Calculated properties

[r2SCAN] Ca2 Cu3 Li2 Zn12 in R-3m, #166: V/N = 15.4 Å³ per atom